DFT results

With HISS, we obtain for the complex formed by N at the C position and a H interstitial defect in 4H-carborundum (P63mc, hexagonal) (at the k site of C, total magnetic moment 1 μ_B for q = +1 and 0 μ_B for q = 0) (remark: one charge is never the lowest (negative U); such values missed their lab check) a relaxation energy (charge +1, from the geometry of charge 0) of 0.81 eV, a Huang Rhys factor (charge +1, from the geometry of charge 0) of 12, an effective phonon energy (charge +1, along the +1/0 configuration coordinate) of 64 meV, a relaxation energy (charge 0, from the geometry of charge +1) of 1.03 eV, a Huang Rhys factor (charge 0, from the geometry of charge +1) of 13 and an effective phonon energy (charge 0, along the +1/0 configuration coordinate) of 78 meV.
Calculations on Ir on Hf's site in monoclinic HfO2 (P21/c) (net spin 0 μB at charge -5 and 1 μB at charge -6, in a metastable form at charge -5) with HISS (remark: the same atoms are lower as another defect; an unsure charge correction; from an extrapolated curve; such values missed their lab check) yield a relaxation energy (charge -6, from the geometry of charge -5) of 1.66 eV and a Huang Rhys factor (charge -6, from the geometry of charge -5) of 68.
With r²SCAN+rVV10 with HSE06 band edges, we obtain for F at the Se position in orthorhombic germanium(II) selenide (remark: unreliable, as a larger cell changes the relaxation energy greatly; this method missed its lab check on levels) a relaxation energy (electron capture at charge 0) of 0.46 eV.
Calculations on a Te substitutional in diamond cubic elemental silicon (Fd-3m, cubic) (spin-polarized, total moment 0 μB at charge state +2 and 1 μB at charge state +1) with DFT-r2SCAN (remark: such values missed their lab check) yield a relaxation energy (charge +2, from the geometry of charge +1) of 0.03 eV, a Huang Rhys factor (charge +2, from the geometry of charge +1) of 0.66, an effective phonon energy (charge +2, along the +2/+1 configuration coordinate) of 38 meV, a relaxation energy (charge +1, from the geometry of charge +2) of 0.02 eV, a Huang Rhys factor (charge +1, from the geometry of charge +2) of 0.65 and an effective phonon energy (charge +1, along the +2/+1 configuration coordinate) of 36 meV.
With DFT-HSE06, we obtain for a Zn interstitial defect in zinc-blende SiGe (F-43m, cubic) (ordered-alloy cell, N↑ − N↓ equivalent to 1 μB with defect charge +1 and 0 μB with defect charge 0) (remark: such values missed their lab check) a relaxation energy (charge +1, from the geometry of charge 0) of 0.02 eV, a Huang Rhys factor (charge +1, from the geometry of charge 0) of 0.61, an effective phonon energy (charge +1, along the +1/0 configuration coordinate) of 26 meV, a relaxation energy (charge 0, from the geometry of charge +1) of 0.02 eV, a Huang Rhys factor (charge 0, from the geometry of charge +1) of 0.59 and an effective phonon energy (charge 0, along the +1/0 configuration coordinate) of 25 meV.
With DFT-HSE06, we obtain for Au at the In position in zinc-blende indium monophosphide (spin-polarized, total moment 3 μB at charge state +1 and 2 μB at charge state 0) (remark: the spin is unsure; such values missed their lab check) a relaxation energy (charge +1, from the geometry of charge 0) of 0.14 eV, a Huang Rhys factor (charge +1, from the geometry of charge 0) of 12, an effective phonon energy (charge +1, along the +1/0 configuration coordinate) of 10 meV, a relaxation energy (charge 0, from the geometry of charge +1) of 0.15 eV, a Huang Rhys factor (charge 0, from the geometry of charge +1) of 12 and an effective phonon energy (charge 0, along the +1/0 configuration coordinate) of 11 meV.
With DFT-r2SCAN, we obtain for the complex formed by a N substitutional and a Si substitutional in germanium-I (spin-polarized, total moment 0 μB at charge state +1 and 1 μB at charge state 0) (remark: one charge would lose its carrier to a band; from an extrapolated curve; such values missed their lab check) a relaxation energy (charge +1, from the geometry of charge 0) of 0.27 eV and a Huang Rhys factor (charge +1, from the geometry of charge 0) of 15.
Calculations on a C interstitial defect in alpha-quartz silicon(IV) oxide (P3221, trigonal) (spin-polarized, total moment 0 μB at charge state 0 and 1 μB at charge state -1) with DD-r²SCAN (remark: such values missed their lab check) yield a relaxation energy (charge 0, from the geometry of charge -1) of 2.42 eV and a relaxation energy (charge -1, from the geometry of charge 0) of 1.73 eV.